Computed values

Within PBEsol, the (010) facet of GaAl$_{3}$S$_{6}$ (space group No. 8) (film thickness 5.4 Å) is found to have an ionization energy of 5.90 eV.
Within SevenNet-0 (machine-learned potential), the (010) facet of monoclinic NaOH (film thickness 6.8 Å) (remark: doubtful) is found to have a surface energy of 0.35 J/m2.
Within PBE, a Sb atom occupying a Si lattice site in ZnSnSi$_{2}$O$_{7}$ (space group No. 5) (1 in every 6 substituted) (remark: doubtful: it includes the strain energy of another functional's geometry) is found to have a substitution energy of 5.93 eV.
A (0001)-oriented film of Ni (thickness: approx. 10 Å) was studied in r²SCAN, where its net moment equals 0.74 μB/atom.
Within LDA, the (010) surface of MgZn3O4 (space group Cm) (4.9 Å film) is found to have an electron affinity of 4.04 eV.
The (11-20) facet of Pb$_{2}$CGe (space group No. 160) (film thickness 6.6 Å) was studied in LDA, where its work function equals 4.21 eV.
Within PBEsol, In$_{4}$AlP$_{3}$As$_{2}$ (space group No. 160) (remark: without LO-TO splitting) is found to have a top optical phonon of 424 cm-1.
Within PBE, the (010) facet of Pd$_{2}$Zn (space group No. 62) (film thickness 6.3 Å) is found to have a work function of 4.72 eV.
Within PBE+D3(BJ), a 2D sheet of GaS (space group No. 160) (1L) is found to have an electron affinity of 3.69 eV.
The (110) surface of NiAg (space group Pm-3m) (17.0 Å film) was studied in PBE, where its work function equals 4.53 eV.
The (101) facet of BaSrCl$_{4}$ (space group No. 123) (film thickness 4.1 Å) was studied in PBE (remark: doubtful: it includes the strain energy of another functional's geometry), where its surface energy equals 0.14 J/m2.
The (001) surface of rock-salt LiBr (space group Fm-3m) (10.8 Å film) was studied in PBEsol, where its computed smallest direct gap equals 4.968 eV. As measured, bulk LiBr (NaCl structure, Fm-3m) has a band gap of 7.6 eV.
Within HSE06, a 2D sheet of WSnS$_{3}$Se is found to have a computed band gap of 0.00 eV.
Within r²SCAN+rVV10, Ge substituting for Ga (site 3 of 3) in Ga3AlAs2P2 (space group P1) (1 in 12) (remark: doubtful: it includes the strain energy of another functional's geometry) is found to have a substitution energy of 1.93 eV.
The (100) facet of Ta$_{2}$CN (space group No. 44) (film thickness 4.5 Å) was studied in PW91, where its work function equals 3.73 eV.
Within PBEsol, the (110) facet of TiCu$_{2}$Al (space group No. 99) (film thickness 10.3 Å) is found to have a density of states within about 0.2 eV of the Fermi level of 0.752 states/eV per atom.